formula	case	theory	remark	result
reaction Ru(EtCp)2* + H* → Ru(EtCp)* + EtCpH* on Al-terminated RuAl(100)	EtCpH: 1-ethylcyclopentadiene	rev-vdW-DF2	this method puts whole depositions too far uphill	ΔE_rxn (species adsorbed separately) -1.80 eV
amorphous HfO2 with 6.7×10¹⁴ OH/cm²	reaction O-H* + HfCp(NMe2)3 → O-Hf(C5H5)(NMe2)2* + HNMe2 (HfCp(NMe2)3 = (cyclopentadienyl)tris(dimethylamido)hafnium) at a full inhibitor layer of bis(dimethylamino)dimethylsilane (bound by SiMe2(NMe2)2 + H* → SiC4H12N* + C2H7N; 1.7 per nm²), 1.19 nm² supercell	rev-vdW-DF2//r2SCAN+rVV10	not checked against measurements; a product has no bond to the surface, and might desorb; a surface atom is drawn up, over an unknown barrier; one patch of a glass that a learned potential made	reaction energy to the adsorbed products, relative to the separated reactants 0.27 eV; energy of the separated products relative to the separated reactants 0.45 eV
Sc–ligand bond breaking in Sc(CH3C(CH2)CH3)Cl2* to produce ScCl2* + CH3C(CH2)CH3* on the Al/Sc-terminated Al3Sc(111) slab	-	optB88-vdW//rev-vdW-DF2	this method puts whole depositions too far uphill	ΔE_rxn (species adsorbed separately) 0.43 eV
HfCl3(ads) → HfCl2(ads) + Cl(ads) on HfN(100) with mixed Hf/N termination	-	RPBE//rev-vdW-DF2	this method puts whole depositions too far uphill; the program warned about an electronic state	ΔE_rxn (species adsorbed separately) -0.29 eV
reaction Ti(Cp)* + H* → Ti* + CpH* on N/Ti-terminated TiN(100)	-	rev-vdW-DF2	this method puts whole depositions too far uphill	ΔE_rxn (species adsorbed separately) 1.95 eV
the reaction Co(CH3CH(CH2)CH3)(tmeda)Cl* → Co(tmeda)Cl* + CH3CH(CH2)CH3* on Al/Co-terminated CoAl(110)	tmeda: tetramethylethylenediamine	rev-vdW-DF2	this method puts whole depositions too far uphill; a bond is so stretched that an adsorbate may be little more than its pieces	ΔE_rxn (species adsorbed separately) -0.66 eV
Ta((CH3)3CNH2)(NH)* dissociation to Ta(NH)* + (CH3)3CNH2* on ε-TaN(10-11) (N-terminated)	-	r2SCAN+rVV10//rev-vdW-DF2	this method puts whole depositions too far uphill	ΔE_rxn (species adsorbed separately) -0.17 eV
reaction Ru(PF3)* → Ru* + PF3* on Ru/Si-terminated CsCl-type RuSi(110)	-	r2SCAN+rVV10//rev-vdW-DF2	this method puts whole depositions too far uphill	ΔE_rxn (species adsorbed separately) -0.06 eV